Computed values

L10 FePt(110) surface, film thickness 5.7 Å
functional: WC
electron work function: 4.94 eV

marcasite-type CoTe2(010) surface, film thickness 15.7 Å
functional: DFT (PBEsol)
electron work function: 4.81 eV

Bi2Sb2Se3Te3, neutral antimony vacancy defect (Vac_Sb) (next to 1 Se and 5 Te) in a sheet, supercell size: 20 atoms
functional: DFT-LDA
remark: doubtful
electron work function: 5.93 eV

TaWGeSi3(010) surface (space group Amm2, No. 38), film thickness 4.6 Å
functional: DFT (PBE)
electron work function: 4.71 eV

NbSTe (space group R3m), sheet, 2 layers
functional: PBE+D3(BJ)
remark: doubtful
electron work function: 5.20 eV

Ni2InBi (space group Pmn21), (100) surface, 8.0 Å film
functional: optB88-vdW
electron work function: 4.21 eV

CuS2(001) surface (space group Pa-3, No. 205), film thickness 11.5 Å
functional: DFT (PBE)
electron work function: 5.01 eV

Nb2CN(100) surface (space group Imm2, No. 44), film thickness 6.0 Å
functional: DFT (PBE)
electron work function: 3.96 eV

NbWC(11-20) surface (space group P3m1, No. 156), film thickness 7.7 Å
functional: DFT (PBEsol)
electron work function: 3.90 eV

rock-salt TiN (space group Fm-3m), (001) surface, 12.7 Å film
functional: DFT (PBE)
electron work function: 2.92 eV
lab value: TiN (Fm-3m): work function = 4.7 eV

simple cubic Ge(111) surface (space group Pm-3m, No. 221), film thickness 7.7 Å
functional: DFT (PBEsol)
electron work function: 4.69 eV
lab value: Ge (Fd-3m): work function = 4.8 eV (single crystal, (111) face, 300 K, cleaved surface, photoelectric)

VTiGe2 (space group Immm), (100) surface, 7.1 Å film
functional: DFT (PBEsol)
electron work function: 4.13 eV

InTe, (001) thin film, ca. 9 Å thick, outermost indium exchanged for cadmium
functional: RPBE
electron work function: 4.19 eV

W2MoSi6 (space group Fmmm), (001) surface, 13.6 Å film
functional: DFT (PBE)
electron work function: 4.29 eV

ZrPtS2Se2, iodine substituting for sulfur (I_S) (next to 1 Pt and 2 Zr) in a sheet, 12.5% I doping
functional: DFT-LDA
remark: doubtful
electron work function: 5.53 eV

Li2VO2F(100) surface (space group C2/m, No. 12), film thickness 8.8 Å
functional: DFT (r2SCAN)
electron work function: 3.04 eV

CoWP (space group Pnma), (001) surface, 10.0 Å film
functional: DFT (PBE)
electron work function: 4.34 eV

LaCu2Ge2(100) surface (space group I4/mmm, No. 139), film thickness 8.5 Å
functional: DFT (r2SCAN)
electron work function: 3.98 eV

WMoGeSi3(110) surface (space group P4mm, No. 99), film thickness 6.9 Å
functional: DFT (PBE)
electron work function: 4.31 eV

NbP(110) surface (space group I4_1md, No. 109), film thickness 4.7 Å
functional: MS2
electron work function: 4.59 eV

AuIn4(001) surface (space group Ccce, No. 68), film thickness 12.8 Å
functional: RPBE
electron work function: 3.76 eV

TiCoSi(100) surface (space group Pnma, No. 62), film thickness 12.2 Å
functional: DFT (PBE)
electron work function: 4.80 eV

TaNbWC3(010) surface (space group Imm2, No. 44), film thickness 4.4 Å
functional: WC
electron work function: 3.54 eV

O3-NaCoO2 (space group R-3m), (11-20) surface, 4.4 Å film
functional: revPBE
electron work function: 3.06 eV